Calculated properties

[r²SCAN] intermetallic MnNi4 [C2/m, No. 12]: magnetic moment per atom = 1.3 Bohr magnetons per atom [experiment: Ni0.8Mn0.2 (alloy): saturation moment per atom = 0.43 μB (96 K, at elevated temperature, not extrapolated to 0 K, magnetization)]
[HSE06+D3(BJ)] tungsten chloride (WCl4) [C2/m, No. 12]: calculated Eg = 1.1 eV
[GGA-PBEsol] MgCd2Zn2S5 [Cm], (010) surface, 5.9 Å film: ionization energy = 6.0 eV
[HSE] ZrRuNiIn [F-43m], (110) surface, 4.5 Å film (remark: doubtful: it includes the strain energy of another functional's geometry): γ_surf = 1.5 J/m^2